Mg2GeO4 (Cmc21), with the lattice vectors of Mg2SiO4 by r2SCAN -> computed smallest direct gap 4.919 eV [experimental value: Mg2GeO4 (spinel, Fd-3m): optical gap = 5.1 eV (film, spectroscopic ellipsometry)]
TiCoNiAl (P4222) by PBEsol -> bulk modulus 184 GPa
HfZr2S3Se3 (R3) by PET-MAD-S 1.6+D3(BJ) (machine-learned potential) -> shear modulus (Hill average) 23.22 GPa, Young's modulus (Hill average) 57.27 GPa, elastic constant C11 127.7 GPa, elastic constant C12 25.60 GPa, elastic constant C13 10.20 GPa, elastic constant C33 36.22 GPa
Ga4Si2TeSe (I-4), at 2 GPa by HSE06 -> volume 23.8 Å³ per atom